Crystal & Space group & Case & Method & Volume [Å³/atom] \\
\hline
Pb2Cd3S4Se & Imm2 & - & PBEsol & 29.0 \\
O$_{6}$SnSr$_{2}$Ti & Fm-3m, #225 & -0.8% axial strain in the [110] direction & rigid-ion Morse (force field) & 12.7 \\